Computed values

Zr$_3$RuO [Cmcm, #63] | DFT (r2SCAN) | L* (CIELAB colour) 77 | a* 0.00 | CIE 1976 b* coordinate 2 | C* 2
YTaN$_2$ [R-3m, #166] | DFT (r2SCAN) | ⟨q$_{Bader}$⟩(Y) 1.76 e | ⟨q$_{Bader}$⟩(Ta) 2.07 e | ⟨q$_{Bader}$⟩(N) -1.92 e
Ca$_2$IrAuC [P4/mmm, #123] | DFT (r2SCAN) | DOS at E$_F$ with SOC 0.33 per eV per atom
V12Ge3Sb [Pmmm] | DFT (r2SCAN) | magnetic moment 0.06 Bohr magnetons per atom
BaCaAs$_2$O$_7$ [P-1, #2] | DFT (r2SCAN) | computed smallest direct band-gap energy E$_g$,dir 4.67 eV
CaYCu$_4$ [Immm, #71] | DFT (r2SCAN) | imaginary dielectric function ε$_2$ (interband only) at 3 eV 9.1 | imaginary dielectric function ε$_2$ (interband only) at 5 eV 3.9
SrZnV(PO$_4$)$_2$ [P-1, #2] | r2SCAN+U | effective hole mass 2° away from the [110] direction 38 m_0
LaAcTh$_2$As$_4$ [P2/m, #10] | r2SCAN+rVV10 | lanthanum 5d occupation number per atom 2.0 | lanthanum 4f occupation number per atom 0.2 | centre of gravity of the occupied La 4f states with respect to the Fermi energy -2.03 eV | actinium 6d occupation number per atom 2.1 | actinium 5f occupation number per atom 0.4 | centre of gravity of the occupied Ac 5f states with respect to the Fermi energy -3.64 eV